Calculated properties

MACE-MPA-0+D3(BJ) (machine-learned potential) run on PtSn₂S₅Se [P3m1] finished: bulk modulus = 46 GPa
PET-OMAD-S (machine-learned potential) run on CdGa4Sb4S [R3m] finished: bulk modulus = 49 GPa
HSE06 hybrid DFT run on NbCuIn₂ [P4/mmm] finished: bulk modulus = 120 GPa
MACE-MPA-0+D3(BJ) (machine-learned potential) run on ScAlWO₆ [P3̄1c] finished: bulk modulus = 201 GPa
DFT (PBEsol) run on VZrCN [I4₁md] finished: bulk modulus = 266 GPa
DFT (PBEsol) run on wolframite indium niobate finished: bulk modulus = 174 GPa [observed: bulk modulus = 179 GPa (wolframite)]
DFT (PBEsol) run on Sc₃TlC [Pm3̄m] finished: bulk modulus = 106 GPa
BEEF-vdW run on CaZnGa₂Al [I4̄m2] finished: bulk modulus = 55 GPa
PET-OMAD-S (machine-learned potential) run on TaVNbRu [Imma] finished: bulk modulus = 207 GPa
PET-OMAD-S (machine-learned potential) run on GaB₃P₄ [Cm] finished: bulk modulus = 134 GPa
PET-MAD-S 1.6 (machine-learned potential) run on RbLiTa2O6 [Pmm2] finished: bulk modulus = 145 GPa
MACE-MPA-0+D3(BJ) (machine-learned potential) run on MgCdZn₂Se₂S₂ [C2] finished: bulk modulus = 61 GPa
Stillinger-Weber (force field) run on Zn₅S₃Te₂ [I4̄m2] finished: bulk modulus = 86 GPa
PET-OMat-S (machine-learned potential) run on TbCuP₂ [I4̄m2] finished: bulk modulus = 99 GPa
MACE-MPA-0 (machine-learned potential) run on LaBiFeAlO₆ [R3] (remark: not the ground state) finished: bulk modulus = 137 GPa
DFT (PBEsol) run on Rb2SnGeSbBi [Cm] finished: bulk modulus = 24 GPa